HSE06@PBE gives the (010) surface of BaGa2As2 [P21/c] (14.8 Å film) a calculated Eg of 1.4 eV.
When bulk CdI2 (phase not stated) is measured, the band gap is 3.48 eV. LDA gives a sheet of 6H-CdI2 [P3m1] (2 layers) a calculated Eg of 2.1 eV.
RPBE predicts that cubic Cd4Te3S [No. 215] has a calculated Eg of 0.8 eV.
vdW-DF-C09 predicts that monoclinic Mg4Zn2S3Te3 [No. 8] has a calculated Eg of 1.2 eV.
LDA gives the (111) surface of NiSi2 [Fm-3m] (15.5 Å film) a calculated Eg of 0.0 eV.
GGA-PBEsol gives the (001) surface plane of NaCl-type lanthanum arsenide (6.2 Å thick) (remark: doubtful: the gap is so narrow that the bands may be crossed or inverted) a calculated Eg of 0.1 eV.
GGA-PBEsol predicts that the (111) surface plane of Cu3Au-type TiZn3 (17.8 Å thick) has a calculated Eg of 0.0 eV.
HSE06@PBE predicts that NaLaHf2O6 [I-42m] (remark: doubtful) has a calculated Eg of 6.0 eV.